DFT results

AgCuZnSiTe4 in I-4, no. 82 by r2SCAN with spin-orbit coupling => r2SCAN valence-band split-off energy 0.581 eV, valence-band-edge spin splitting calculated with r²SCAN 14 meV, r²SCAN linear spin-splitting constant α_VBM 0.40 eV Å, proportion of Rashba-type spin texture at the VB edge calculated with r²SCAN 0.00 %, single-axis spin fraction at the valence band edge in r²SCAN 50 %